Within r²SCAN-D4/SMD//B3LYP-D4, Si(OH)2F–OSi(OH)3 + H2O (aqueous Si–O cleavage assisted by HF, SiO2 cluster model) (explicit solvation by 3 further H2O, 1 mol dm⁻³ etchant, associative mechanism as an alternative to the lowest route found) (remark: this method missed its lab check) is found to have a ΔG‡(25 °C, largest rise from reactants or any earlier minimum) of 55.3 kJ mol⁻¹. aqueous Ge–H oxidation of GeH3-H with H2SO5 as the oxidant (3 additional explicit water molecules, 1 M preassociated etchant, single-step oxidation) was studied in PBE0-D3(BJ)/SMD//B3LYP-D4 (remark: this method missed its lab check; B3LYP-D4 and ωB97M-V disagree, so the saddle may be misplaced; ωB97M-V's barriers for Ge and SiGe are far above those from measured etch rates), where its ΔG‡(25 °C, largest rise from reactants or any earlier minimum) equals 96.9 kJ mol⁻¹ and its log10 k (Eyring, per bond, k in s⁻¹, 25 °C, 1 M preassociated etchant) equals -4.2. Within ωB97M-V/SMD//B3LYP-D4, acidic Ta–O hydrolysis (cluster: TaO(OH)2-OTaO(OH)2, model for: Ta2O5, etchant: aq. H3O⁺) (reactants plus 2 explicit H2O, etchant conc. 1 M, hydrolysis route) (remark: this method missed its lab check; rough, as its top isn't a saddle; the metal has fewer neighbors than in many solids, so may react far more easily than its film; the metal may hold too few waters; ωB97M-V's barriers on metals are below measured ones; forms with a further bridge, which can be much lower, were left out) is found to have a ΔG‡(25 °C, largest rise from reactants or any earlier minimum) of 55.8 kJ mol⁻¹ and a per-bond log10 TST rate (rate in s⁻¹) for 1 M etchant at T = 25 °C of 3.0. Within r²SCAN-D4/SMD//B3LYP-D4, the aqueous cleavage of the Ga-O bond of Ga(OH)2(H2O)-OZn(OH)(H2O)2 (a cluster model of an oxide of In, Ga, Zn or Sn, such as IGZO or ITO) by oxalic acid (plus 3 explicit H2O, etchant conc. 1 M, route beginning with attachment of the incoming group to the metal) (remark: this method missed its lab check; the metal has fewer neighbors than in many solids, so may react far more easily than its film; the metal may hold too few waters; ωB97M-V's barriers on metals are below measured ones; forms with a further bridge, which can be much lower, were left out) is found to have a ΔG‡(25 °C, largest rise from reactants or any earlier minimum) of 53.5 kJ mol⁻¹ and a per-bond log10 TST rate (rate in s⁻¹) for 1 M etchant at T = 25 °C of 3.4. Within r²SCAN-D4/SMD//B3LYP-D4, the aqueous oxidation of the Si-Sb bond of SiF3-SbH2 (a cluster model of antimony-doped silicon) by HO2⁻ (multistep oxidation in 1 M etchant with 3 extra explicit solvent waters) (remark: this method missed its lab check) is found to have a ΔG‡(25 °C, largest rise from reactants or any earlier minimum) of 18.9 kJ mol⁻¹ and a per-bond log10 TST rate (rate in s⁻¹) for 1 M etchant at T = 25 °C of 9.5. Within ωB97M-V/C-PCM//B3LYP-D4, the aqueous cleavage of the B-O bond of B(OH)F-OSi(OH)3 (a cluster model of borosilicate glass) by two HF (3 further explicit waters, etchant at 1 mol/L, its parts already together, associative path) (remark: this method missed its lab check; rough, as its top isn't a saddle; a lower path may exist) is found to have a ΔG‡(25 °C, largest rise from reactants or any earlier minimum) of 49.2 kJ mol⁻¹ and a log10 k (Eyring, per bond, k in s⁻¹, 25 °C, 1 M preassociated etchant) of 4.2. the reaction in water in which HO2⁻ retains its O–O bond while cleaving the Si–O bond of a SiF3-OSi(OH)3 cluster used to model SiO2 (explicit solvation by 3 further H2O, 1 mol dm⁻³ etchant, associative mechanism as an alternative to the lowest route found) was studied in LC-ωPBE-D3(BJ)/SMD//B3LYP-D4 (remark: this method missed its lab check; the vibrations don't confirm a saddle), where its ΔG‡(25 °C, largest rise from reactants or any earlier minimum) equals 42.9 kJ mol⁻¹. Within ωB97M-V/C-PCM//B3LYP-D4, Ge–O bond cleavage in Ge(OH)3-OH by H2O in the aqueous phase (alternative associative route rather than the lowest found, in neat water with 3 additional explicit waters) (remark: this method missed its lab check) is found to have a ΔG‡(25 °C, largest rise from reactants or any earlier minimum) of 63.5 kJ mol⁻¹. Within ωB97M-V/C-PCM//B3LYP-D4, the aqueous cleavage of the Si-Cl bond of Si(SiH3)3-Cl (a cluster model of silicon after a halogen's etch) by HF (4 further explicit waters, etchant at 1 mol/L, an alternative to the lowest path found, direct path with no adduct) (remark: this method missed its lab check) is found to have a ΔG‡(25 °C, largest rise from reactants or any earlier minimum) of 45.6 kJ mol⁻¹. HF attack on a Ga(OH)2(H2O)-PH2 cluster representing GaP with Ga–P bond rupture in aqueous medium (alternative path (not the lowest found) with the incoming ligand adding to the metal first, 3 extra explicit waters, 1 M etchant) was studied in LC-ωPBE-D3(BJ)/SMD//B3LYP-D4 (remark: this method missed its lab check; the metal has fewer neighbors than in many solids, so may react far more easily than its film; the metal may hold too few waters; ωB97M-V's barriers on metals are below measured ones), where its ΔG‡(25 °C, largest rise from reactants or any earlier minimum) equals 62.8 kJ mol⁻¹. Within r²SCAN-D4/SMD//B3LYP-D4, HF attack on a Si(OH)2F-OSiH3 cluster representing SiO2 with Si–O bond rupture in aqueous medium (explicit solvation by 4 further H2O, 1 mol dm⁻³ etchant, associative mechanism as an alternative to the lowest route found) (remark: this method missed its lab check) is found to have a ΔG‡(25 °C, largest rise from reactants or any earlier minimum) of 41.1 kJ mol⁻¹. the aqueous cleavage of the Si-O bond of Si-OH at a bridgehead of the cage Si(OSiH2O)3SiH (a cluster model of SiO2) by water (3 further explicit waters, in pure water, associative path) was studied in LC-ωPBE-D3(BJ)/SMD//B3LYP-D4 (remark: this method missed its lab check), where its ΔG‡(25 °C, largest rise from reactants or any earlier minimum) equals 83.7 kJ mol⁻¹ and its log10 k (Eyring, per bond, k in s⁻¹, 25 °C, pure water) equals -1.9. HCl attack on a Ga(OH)2(H2O)-AsH2 cluster representing GaAs with Ga–As bond rupture in aqueous medium (extra explicit H2O: 3, etchant: 1 M and preassociated, path: direct, adduct-free, not the lowest found) was studied in r²SCAN-D4/SMD//B3LYP-D4 (remark: this method missed its lab check; the metal has fewer neighbors than in many solids, so may react far more easily than its film; the metal may hold too few waters; ωB97M-V's barriers on metals are below measured ones), where its ΔG‡(25 °C, largest rise from reactants or any earlier minimum) equals 76.6 kJ mol⁻¹. the aqueous cleavage of the Si-C bond of Si(OH)2-CH2 in the ring Si(OH)2CH2(SiH2CH2) (a cluster model of SiC or SiCO) by HF (cluster + 3 explicit waters, 1 mol dm⁻³ etchant, competing non-lowest path, dissociative) was studied in PBE0-D3(BJ)/SMD//B3LYP-D4 (remark: this method missed its lab check; rough, as a constrained structure stands in for a saddle), where its ΔG‡(25 °C, largest rise from reactants or any earlier minimum) equals 109.5 kJ mol⁻¹. the aqueous cleavage of the Ge-Si bond of Ge(OH)-Si at a corner of a ten-atom cage cut from silicon and capped with H, as on a (111) face, with Si elsewhere (a cluster model of SiGe) by HF (3 further explicit waters, etchant at 1 mol/L, a second alternative to the lowest path found, direct path with no adduct) was studied in r²SCAN-D4/SMD//B3LYP-D4 (remark: this method missed its lab check; rough, as a constrained structure stands in for a saddle; ωB97M-V's barriers for Ge and SiGe are far above those from measured etch rates), where its ΔG‡(25 °C, largest rise from reactants or any earlier minimum) equals 149.2 kJ mol⁻¹. the Si–O bond-breaking reaction of SiF3-OGa(OH)2(H2O) (a molecular model of gallium silicate) with HF and H3O⁺ acting together in water (extra explicit H2O: 3, etchant: 1 mol/L, preassociated, mechanism: associative) was studied in ωB97M-V/C-PCM//B3LYP-D4 (remark: this method missed its lab check; the metal has fewer neighbors than in many solids, so may react far more easily than its film; the metal may hold too few waters; forms with a further bridge, which can be much lower, were left out), where its ΔG‡(25 °C, largest rise from reactants or any earlier minimum) equals 35.6 kJ mol⁻¹ and its log10 k (Eyring, per bond, k in s⁻¹, 25 °C, 1 M preassociated etchant) equals 6.6.